DFT results

h-BN (P6₃/mmc, No. 194), silicon–vacancy defect pair (Si_B–V_N), at the measured lattice, charge -1, spin 1/2, about C2 symmetry, nucleus: B with 3 N at 1.40 to 1.44 Å, 4.13 Å from the atom with the most spin, mean of 2 alike | HSE06 hybrid DFT (remark: in a test radical the isotropic part was over 25% off the all-electron value) | isotropic ¹¹B hyperfine coupling constant: 3.01 MHz | ¹¹B anisotropic hyperfine constant b (A∥ = a + 2b): 0.86 MHz
diamond cubic Si (Fd-3m), B on Si's site next to Te on Si's site, charge 0, spin 1/2, about Cs symmetry, nucleus: B with 3 Si at 2.07 Å and 1 Te at 2.40 Å, part of the defect, 4.24 Å from the atom with the most spin | HSE06 hybrid DFT (remark: the cell is far too small for this state; sensitive to the k-mesh; in a test radical the isotropic part was over 25% off the all-electron value) | isotropic ¹¹B hyperfine coupling constant: 2.24 MHz | ¹¹B anisotropic hyperfine constant b (A∥ = a + 2b): 2.50 MHz